First-principles data

1. Al7ScN8 in Cm, #8, interstitial P, an ordered alloy: r2SCAN with HSE06 band edges (remark: a lower state may be missing; the guest may have taken a host atom's site; a further charge may be stable) most positive stable charge 5 e
2. a-Ga-Zn-O (cation ratio Ga:Zn = 1:2), Ga atom (with a share of the trapped electrons; neighbours O at 1.89, 1.91 and 1.99 Å; nearest metal Zn at 2.37 Å; 4.7 Å from the defect) at interstitial H (charge -1; as a hydroxyl; nearest metals Zn at 2.4 Å, Zn at 2.5 Å, Zn at 2.6 Å, Zn at 2.6 Å and Ga at 3.2 Å): LAK on r2SCAN geometries (remark: such values missed their lab check; a learned potential made the glass; metals trap two of the electrons, and in HSE06 such forms are almost never as stable as charge +1; includes a lasting rearrangement of the glass) ⁷¹Ga quadrupole coupling C_Q (eQV_zz/h) 24.7 MHz, quadrupole asymmetry parameter η 0.67
3. a-In-Zn-O (cation ratio In:Zn = 1:5), O atom (bonded to 4 Zn; 3.29 Å from the defect) at an O vacancy (charge 0; the missing O was bonded to 1 In and 3 Zn; nearest metals In at 2.1 Å, Zn at 2.2 Å, Zn at 2.5 Å, Zn at 2.7 Å and Zn at 3.1 Å): r2SCAN meta-GGA (remark: such values missed their lab check; a learned potential made the glass; it may ionize in a larger cell) electric quadrupole coupling constant C_Q of the O-17 nucleus 2.44 MHz, quadrupole asymmetry parameter η 0.69
4. non-crystalline Ga2O3, O atom (bonded to 3 Ga; 3.12 Å from the defect) at an O vacancy holding two H (charge +2; as one H on metal and a hydroxyl; the missing O was bonded to 3 Ga; nearest metals Ga at 1.8 Å, Ga at 1.8 Å, Ga at 2.3 Å, Ga at 2.9 Å and Ga at 3.3 Å): r2SCAN meta-GGA (remark: such values missed their lab check; a learned potential made the glass) electric quadrupole coupling constant C_Q of the O-17 nucleus 5.78 MHz, quadrupole asymmetry parameter η 0.75
5. Co at the coincidence interface of Ir(111) with TiN(001), substituting on the most compressed Ir site, one solute atom per 1.02 nm², matched at 16:11 surface cells, rotated by 4.3°, TiN strained by 3.6% and 0.3%: r2SCAN meta-GGA (remark: not checked against measurements; an idealized interface, with no sites tried inside the TiN) energy of the segregated solute minus that of the solute on a substitutional site in bulk Ir -0.13 eV
6. anatase TiO2 supercell of 16 formula units with 1 Sc substituting for Ti and 1 Cl for O, lowest arrangement found, stress-free, space group Pm, the ideal anatase cell's axes a ≤ b, single domain at 0 K and fixed strain: DFT (PBEsol) (remark: the same calculation in r2SCAN+rVV10 missed its lab check; the cell is polar, so this may be a frozen ferroelectric's response) directionally averaged static relative permittivity ε_r 58.3, a-axis static dielectric constant 67.7, static relative permittivity along the b axis 79.7, total (ionic + electronic) dielectric constant in the c direction 27.5
7. a-In–Ga–Zn–O with cation ratio In:Ga:Zn = 2:1:2, O atom (neighbours Zn at 1.97 Å (which has 4 O), In at 2.05 Å (4 O), In at 2.17 Å (6 O), Zn at 2.44 Å (5 O); 2.22 Å from the defect) at an O vacancy (charge +2; the missing O was bonded to 2 In, 1 Ga and 1 Zn; nearest metals Zn at 2.0 Å, Ga at 2.5 Å, In at 2.6 Å, In at 2.7 Å and Ga at 2.8 Å), 1 eV broadening, energy scale calibrated to ZnO's measured peak: LAK with a full core hole on r2SCAN geometries (remark: such values missed their lab check; a learned potential made the glass) X-ray absorption onset E_onset at the O K edge (0.25 Mb criterion) 531.02 eV, O K-edge XAS centroid (528–548 eV) 537.99 eV, photon energy of the 1st of 3 absorption maxima at the oxygen K edge 533.3 eV, O K-edge absorption peak energy (2nd of 3 peaks) 535.2 eV, O K-edge absorption peak energy (3rd of 3 peaks) 541.4 eV
8. adsorbate-free NiAl(110), ordered monolayer of the sulfonic acid C18H38O3S (R-SO3H → RSO3* + ½ H2, R = octadecyl), 4.33 molecules per nm², 1 per cell: rev-vdW-DF2 (remark: this kind of calculation missed its lab check; such changes were mostly too negative) coating-induced work function change -1.41 eV
9. a-In-Zn-O (cation ratio In:Zn = 1:2), In atom (bonded to 5 O; to 4 O without the defect; 2.99 Å from the defect) at an O vacancy with one H 3.9 Å away (charge -1; as H on metal; the missing O was bonded to 1 In and 3 Zn; the metals nearest to the vacant site are In at 1.7 Å, Zn at 1.8 Å, In at 2.4 Å, In at 2.5 Å and Zn at 3.2 Å): HSE06 on r2SCAN geometries (remark: such values missed their lab check, which had only other elements; a learned potential made the glass; it may ionize in a larger cell; metals trap two of the electrons, and in HSE06 such forms are almost never as stable as charge +1; includes a lasting rearrangement of the glass; the sign means little, as η is near 1) ¹¹⁵In NQCC (C_Q) -272 MHz
10. a-In-Zn-O (cation ratio In:Zn = 2:1), O atom (bonded to 4 In; 2.84 Å from the defect) at an O vacancy (charge +2; the missing O was bonded to 3 In; nearest metals In at 1.9 Å, In at 2.2 Å, In at 2.5 Å, In at 3.0 Å and In at 3.2 Å): r2SCAN meta-GGA (remark: such values missed their lab check; a learned potential made the glass) electric quadrupole coupling constant C_Q of the O-17 nucleus -3.36 MHz, quadrupole asymmetry parameter η 0.03
11. cleavage of the Hf–O bond of the hafnium silicate cluster model HfF3-OSi(OH)3 by OH⁻ in water, 3 further explicit waters, etchant at 1 mol/L, hydrolysis: ωB97M-V/SMD//B3LYP-D4 (remark: this method missed its lab check; the metal has fewer neighbors than in many solids, so may react far more easily than its film; the metal may hold too few waters; ωB97M-V's barriers on metals are below measured ones; forms with a further bridge, which can be much lower, were left out) log10 of the Eyring rate constant per bond (s⁻¹) at 25 °C and 1 M etchant 3.8
12. CH3NCCH2* → CH3N* + CH2C* on Al-terminated Ni2Al3(10-11): harmonic transition-state theory on optB88-vdW//rev-vdW-DF2 (remark: the same calculation in rev-vdW-DF2 missed its lab check on barriers; the barrier may be far too high, as the path may not begin at the reactant's lowest pose) log10(k_1/s⁻¹), forward step, T = 200 °C -2.7, log10(k_1/s⁻¹), forward step, T = 300 °C 0.1, log10(k_1/s⁻¹), forward step, T = 400 °C 2.1, log10 k_b (s⁻¹ per site, unit coverages) at 300 °C -5.8, log10 of the fraction of gas-phase collisions with the surface that lead to reaction at 300 °C 0.0
13. clean Pt(111) surface, surface Pt atom (bonded to H and 9 Pt; 0.1 Å above the adsorbate-free surface's top heavy atom; one of 2 alike) beside reacted dicobalt hexacarbonyl tert-butylacetylene (split into C12H9Co2O6 (on Pt) and H (on Pt)), coverage 0.94 per nm²: r2SCAN on r2SCAN+rVV10 geometries (remark: other products may be lower) atoms-in-molecules (AIM) charge on Pt in the ground state -0.02 e, Bader charge of Pt with the core hole (hole charge included) 0.04 e
14. amorphous Si2N2O surface carrying 1.7 × 10¹⁴ NH2, 3.4 × 10¹⁴ OH and 3.4 × 10¹⁴ NH per cm², band of the Si-O stretch of OH bonded to Si (the higher in wavenumber of 2 such; 3 modes per cell), 1.2 nm² cell: rev-vdW-DF2 (remark: not checked against measurements; one small patch, and a learned potential made the glass) IR intensity per cell from the dynamic dipole normal to the surface 140 km/mol
15. interstitial H near the interface of monoclinic ZrO2(001) on amorphous SiO2, 0.1 Å into the amorphous SiO2 from interface 1, bonded to 1 O at charge +1, bonded to 1 Si + 1 Zr at charge -1: HSE06 hybrid DFT (remark: one site in one model; the H stays a proton, with its electrons on the stack's own atoms; a charge may be bound only by the small cell; this method missed its lab check) isotropic hyperfine coupling constant A_iso of the 91Zr nucleus with the most spin density, charge state 0 54.8 MHz
16. non-crystalline In2O3, O atom (bonded to 3 In at 2.12 to 2.16 Å), defect-free, quenched sample 6: HSE06 on r2SCAN geometries (remark: such values missed their lab check; a learned potential made the glass) electric quadrupole coupling constant C_Q of the O-17 nucleus 4.33 MHz
17. F on O's site in amorphous InGaZnO4, at an O site originally bonded to Ga at 1.83 Å, Zn at 1.93 Å, Zn at 1.96 Å, Fermi level at the conduction band minimum, against ½F2 and ½O2: HSE06 (relaxed in HSE06) (remark: a learned potential made the glass; not checked against measurements; one site in one model; includes a lasting rearrangement of the glass) formation energy in charge state +1 -1.34 eV
18. Zn2SnO4 (P4122) doped to 1.5×10²¹ cm⁻³ with H on the O sublattice (3.12% of sites), periodic array of neutral dopants, site beside 3 Zn and 1 Sn, at the undoped r2SCAN lattice, site symmetry 1, no spin-orbit coupling: LAK on r2SCAN geometries (remark: not checked against measurements) change in VBM energy due to doping, with the host atom cores as reference -0.040 eV, unfolded spectral weight of the valence band maximum 89 %, atom-projected weight of H at the valence band edge E_V 0.0 %, CBM shift upon doping, with host-core alignment 0.231 eV, conduction-band-edge spectral weight after doping 93 %, projection of the CBM state onto H 2.7 %
19. Ga_i at the a-SiO2/a-InGaZnO4 interface (model no. 2), 0.9 Å into the amorphous InGaZnO4 from interface 2, bonded to 5 O at charge +3, bonded to 3 O + 1 Si at charge +1: HISS (remark: one site in one model; a metastable level in HSE06; includes a wider rearrangement of the stack; not converged with the cell's size; its depth differs with its charge; the same calculation in HSE06 missed its lab check) +2/+1 trap level above the valence band edge of amorphous InGaZnO4 1.57 eV
20. a free-standing (101) film of 6 cation layers cut from anatase (I41/amd) TiO2, 2×1 cell, bare, doped with 1 Al for Ti and 1 interstitial H per 39 Å² cell, dopants in the outermost cation layer: LDA on r2SCAN+rVV10 geometries (remark: not checked against measurements) solution energy (taking up corundum and H2O and giving off rutile TiO2) -0.339 eV per Al, doping-induced change in the vacuum level difference (dopant-side surface minus opposite surface) -0.58 eV
21. sublimation 1/2 Ga2(C12H26N2O2)2(Me)2(s) → GaC13H29N2O2(g) (C12H26N2O2 has SMILES CN(C)CCN(CC(C)(C)[O-])CC(C)(C)[O-]), molecular crystal, space group P21/c, 2 formula units per primitive cell, hypothetical packing copied from the Al analogue: rev-vdW-DF2 (remark: this method missed its lab check on differences between like compounds; this functional's sublimation energies depend on the pseudopotentials) vibrationless sublimation energy Δ_subE at 0 K 148.0 kJ/mol, sublimation enthalpy at 298 K from the static energy with a −2RT correction 143.0 kJ/mol
22. the reaction Ru(dmbd)(CO)3* → Ru(CO)3* + dmbd* on Ru(10-15) precovered with 1.2 dmbd per nm², 1.69 nm² cell, dmbd: 2,3-dimethylbutadiene: harmonic transition-state theory on r2SCAN+rVV10//rev-vdW-DF2 (remark: the same calculation in rev-vdW-DF2 missed its lab check on clean surfaces' barriers; an adsorbed state may be short-lived; may be too fast, as any rise to the separated fragments isn't counted) log10(k_1/s⁻¹), forward step, T = 200 °C 9.1, log10(k_1/s⁻¹), forward step, T = 300 °C 9.7, log10(k_1/s⁻¹), forward step, T = 400 °C 10.1
23. hydroxylated α-cristobalite SiO2(101) (single silanols, 4.9 OH/nm²), reaction O-W(NtBu)2(NMe2)* + H2O → O-W(NtBu)(NHtBu)(NMe2)(OH)* (addition across a double bond; following O-H* + W(NtBu)2(NMe2)2 → O-W(NtBu)2(NMe2)* + HNMe2; the grafted W is bonded to one O of the surface), 1.63 nm² cell: r2SCAN+rVV10 (remark: charges from the smooth valence density) Bader charge Q_B (reacting W, TS) 2.61 e, Bader charge Q_B (reacting N, TS) -1.28 e
24. near-interfacial H_i defect in an a-La2O3/a-HfO2 stack, 0.1 Å into the amorphous La2O3 from interface 1, bonded to 1 O at charge +1, bonded to 1 Hf + 2 La at charge -1: HSE06 hybrid DFT (remark: one site in one model; the H stays a proton, with its electrons on the stack's own atoms; this method missed its lab check) isotropic hyperfine coupling constant A_iso of the 177Hf nucleus with the most spin density, charge state 0 -29.1 MHz